[HSE] RbPrCr2O8 in P-3m1 (remark: 4f levels left out): calculated band gap = 4.1 eV
[r²SCAN] SrIr2In9 in P6/mmm, No. 191: shear modulus = 31.2 GPa, Young's modulus = 81.3 GPa, Poisson ratio = 0.30, density = 8.51 g/cm³, hydrostatic bulk modulus = 66.6 GPa, universal anisotropy index = 0.26
[r2SCAN+rVV10 shifted to the HSE06 gap] SCl2 (sulfur dichloride) in P212121, No. 19: refractive index at long wavelengths = 2.02, electronic permittivity = 4.07, refractive index at 589 nm = 2.12, birefringence at long wavelengths = 0.358, birefringence at 589 nm = 0.425, Abbe number = 12
[r²SCAN] CaY3Rh8 in R3m (remark: metallic, and in good metals electrons carry most of the heat): bulk over shear modulus = 2.50, longitudinal sound speed = 5.24 km/s, transverse sound speed = 2.68 km/s, mean sound speed = 3.00 km/s, Debye temperature = 344 K, minimum lattice thermal conductivity = 0.87 W/(m K)
[HSE] BaAgF4 in I4/mcm, No. 140: sizes of the largest moments within atomic spheres (Ag) = 0.62 μB
[HSE] RbLiNpBr5 in C2/c, No. 15: calculated band gap = 3.8 eV
[r²SCAN] Fr2KAuF6 in Fm-3m, No. 225: nearest neighbours (Au–F) = 2.12 Å, nearest neighbours (K–F) = 2.55 Å, nearest neighbours (Fr–F) = 3.31 Å
[r²SCAN] Y5Ir2Au in I4/mcm: bulk modulus = 76 GPa